According to QSGW with the vertex, kyawthuite (BiSbO$_4$) has a bandgap E$_g$ (QSGW + vertex) of 5.22 eV and a minimum direct band gap from QSGW with vertex corrections of 5.35 eV.

At the QSGW with the vertex level, monoclinic BiSbTe$_3$ (P2/m) shows a bandgap E$_g$ (QSGW + vertex) of 0.69 eV and a minimum direct band gap from QSGW with vertex corrections of 0.69 eV.

In the lab, SiC (P63mc) shows a band gap of 3.3 eV (2H, 298 K, indirect, approximate). In the lab, SiC (cubic, F-43m) shows a smallest direct gap of 6.0 eV (300 K). According to QSGW with the vertex, 2H-SiC (P6$_3$mc) has a bandgap E$_g$ (QSGW + vertex) of 3.71 eV and a minimum direct band gap from QSGW with vertex corrections of 5.52 eV.

At the QSGW with the vertex level, Al2BiAs (I-42d) shows a bandgap E$_g$ (QSGW + vertex) of 1.77 eV and a minimum direct band gap from QSGW with vertex corrections of 1.77 eV.